Within SevenNet-l3i5 (machine-learned potential), Pb1 Ru4 Si1 (space group P-6m2) is found to have a formation energy per atom of 0.29 eV atom⁻¹.

Cu2 Mn1 O3 (space group Pmmn) was studied in PBE+U, where its formation energy per atom equals -1.25 eV atom⁻¹.

Mg1 O4 Zn3 (space group R3m) was studied in MACE-MPA-0 (machine-learned potential), where its formation energy per atom equals -1.86 eV atom⁻¹.

C4 Si3 Ti1 (space group P3m1) was studied in r²SCAN+rVV10 (remark: doubtful: it includes the strain energy of another functional's geometry), where its formation energy per atom equals -0.31 eV atom⁻¹.

Sc2F3Cl3 (space group P-6m2) was studied in r²SCAN+rVV10, where its formation energy per atom equals -2.78 eV atom⁻¹.

Within PET-OMat-S (machine-learned potential), In2 Ni3 Sn2 (space group C2/m) is found to have a formation energy per atom of -0.20 eV atom⁻¹.

C2 Si1 Ti4 Zn1 (space group P-6m2) was studied in GGA-PBEsol, where its formation energy per atom equals -0.73 eV atom⁻¹.

Ti2NbCN2 (space group P-3m1) was studied in GGA-PBE (remark: doubtful: it includes the strain energy of another functional's geometry), where its formation energy per atom equals -1.28 eV atom⁻¹.